Calculated properties

bare TiN(100) slab, reaction MoO2Cl2 → MoO2Cl* + Cl* at a full inhibitor layer of iodoethane (bound by EtI → C2H5* + I*; 1.7 per nm²), less one molecule per cell,, slab cell with a surface area of 1.78 nm²
functional: rev-vdW-DF2//r2SCAN+rVV10
remark: not checked against measurements; its electronic state is in doubt
reaction energy with the products still adsorbed, referenced to the separated reactants: -2.89 eV

clean (111) facet of Cu, reaction C2H5S2* → C2H4S + SH* at a full inhibitor layer of 1,2-ethanedithiol (bound by ethanedithiol → C2H5S2* + ½ H2; 6.1 per nm²), slab cell with a surface area of 1.48 nm²
functional: rev-vdW-DF2//r2SCAN+rVV10
remark: r2SCAN+rVV10 missed its lab check on layers' densities and losses
reaction energy with products adsorbed: 0.97 eV
reaction energy to the separated products: 1.40 eV
gaseous product desorption energy: 0.43 eV

bare W(110), reaction [C4H9S]* + MoO2Cl2 → Cl* + [C4H9S]MoO2Cl* at a full inhibitor layer of butanethiol (bound by BuSH → C4H9S* + ½ H2; 6.1 per nm²), 1.48 nm² cell
functional: optB88-vdW//r2SCAN+rVV10
remark: not checked against measurements
reaction energy with the products still adsorbed, referenced to the separated reactants: -0.59 eV
overall reaction energy, separated reactants to separated products: 2.46 eV

clean (110) facet of Mo, reaction Hf(MeCp)2Me2 → Hf(MeCp)2Me* + Me* (Hf(MeCp)2Me2 = dimethylbis(methylcyclopentadienyl)hafnium), slab cell with a surface area of 1.12 nm²
functional: optB88-vdW//r2SCAN+rVV10
remark: not checked against measurements
reaction energy with the products still adsorbed, referenced to the separated reactants: -2.15 eV

amorphous SiO2 with 4.1 OH per 100 Å² of surface, reaction [C6H5O]* + Ru(tmm)(CO)3 → [C6H5O]Ru(tmm)(CO)2* + CO (Ru(tmm)(CO)3 = tricarbonyl(trimethylenemethane)ruthenium) at a full inhibitor layer of phenol (bound by phenol + OH* → C6H5O* + H2O; 4.1 per nm²), less one molecule per cell,, slab cell with a surface area of 1.45 nm²
functional: optB88-vdW//r2SCAN+rVV10
remark: not checked against measurements; one patch of a glass that a learned potential made; the slab has a lower form
reaction energy with the products still adsorbed, referenced to the separated reactants: 1.47 eV
overall reaction energy, separated reactants to separated products: 1.69 eV

amorphous HfO2 with 6.7 OH/nm² after Mo(cht)(CO)3 → Mo(cht)(CO)2* + CO, reaction Mo(cht)(CO)2* + H2 → Mo(cht)(CO)(H2)* + CO (with further changes of bonds), slab cell with a surface area of 1.19 nm²
functional: r2SCAN+rVV10
remark: not checked against measurements; one patch of a glass that a learned potential made; the precursor's own reaction is doubtful; the reference surface relaxed to a lower form; the surface rearranged as it relaxed
reaction energy with the products still adsorbed, referenced to the separated reactants: 1.50 eV

clean (0001) facet of Ru, reaction Ru(tmm)(CO)3 → Ru(tmm)(CO)2* + CO* (Ru(tmm)(CO)3 = tricarbonyl(trimethylenemethane)ruthenium) at a full inhibitor layer of CF3C2H4SH (bound by CF3C2H4SH → C3H4SF3* + ½ H2; 5.7 per nm²), less one molecule per cell,, slab cell with a surface area of 1.57 nm²
functional: optB88-vdW//r2SCAN+rVV10
remark: not checked against measurements; the inhibitors move aside, over an unknown barrier; the reference layer relaxed to a lower form
reaction energy with the products still adsorbed, referenced to the separated reactants: -0.51 eV

β-Si3N4(0001) functionalized with Si-H (6.0 nm⁻²) and NH (6.0 nm⁻²), reaction Si-H* + Ru(tmm)(CO)3 → Si-Ru(CO)3(tmm·H)* (Ru(tmm)(CO)3 = tricarbonyl(trimethylenemethane)ruthenium), slab cell with a surface area of 1.50 nm²
functional: optB88-vdW//r2SCAN+rVV10
remark: not checked against measurements
reaction energy with the products still adsorbed, referenced to the separated reactants: 0.14 eV